Calculated properties

Q: What does PBE+D3(BJ) give for In4TeSeS2 (P3m1) (+3% biaxial strain in the (0001) plane, other dimensions held)?
A: The mean distance to the nearest neighbour is 2.681 Å, the shortest distance from In to its first shell of neighbours is 2.603 Å and the longest distance from In to its first shell of neighbours is 2.830 Å.

Task: estimate the DFT (PBEsol) result for MnP-type NiSi (+1.5% (001) biaxial strain, out-of-plane dimension fixed).
Answer: mean distance to the nearest neighbour 2.282 Å, shortest distance from Si to its first shell of neighbours 2.282 Å and longest distance from Si to its first shell of neighbours 2.709 Å

Q: What does DFT (PBEsol) give for CsRbOs4O12 (I-4m2) (-3% biaxial strain in the (001) plane, other dimensions held)?
A: The mean distance to the nearest neighbour is 1.993 Å, the shortest distance from O to its first shell of neighbours is 1.847 Å and the longest distance from O to its first shell of neighbours is 1.899 Å.

Task: estimate the DFT (PBEsol) result for rhombohedral CdSnO3 (+4.5% (11-20) biaxial strain, out-of-plane dimension fixed).
Answer: mean distance to the nearest neighbour 2.137 Å, shortest distance from Cd to its first shell of neighbours 2.269 Å and longest distance from Cd to its first shell of neighbours 2.644 Å

Task: estimate the DFT (PBEsol) result for ordered Sn0.125Si0.375Ge0.5 (I-42m) (under +2.4% shear between [001] and [110]).
Answer: mean distance to the nearest neighbour 2.419 Å, shortest distance from Sn to its first shell of neighbours 2.594 Å and longest distance from Sn to its first shell of neighbours 2.616 Å

Q: What does DFT (PBE) give for a sheet of SnSeTe?
A: The mean distance to the nearest neighbour is 2.898 Å, the height between the outermost atoms is 4.087 Å, the lattice constant a is 3.733 Å and the mean distance from the Sn site to its 6 nearest neighbours is 2.982 Å.

Task: estimate the DFT (PBEsol) result for ordered Hf0.5Ti0.5O2 (I-4m2) (uniaxial [001] strain of +2%, laterally clamped).
Answer: mean distance to the nearest neighbour 1.990 Å, shortest distance from Hf to its first shell of neighbours 2.021 Å and longest distance from Hf to its first shell of neighbours 2.151 Å

Task: estimate the DFT (PBEsol) result for PtSeTe (P3m1) (uniaxial [11-20] strain of +2.4%, laterally clamped).
Answer: mean distance to the nearest neighbour 2.600 Å, shortest distance from Te to its first shell of neighbours 2.647 Å and longest distance from Te to its first shell of neighbours 2.663 Å